- InS₉ in No. 147: HSE06 calculated band gap 2.80 eV
- OS₃Si₂ in No. 13: HSE06 calculated band gap 4.64 eV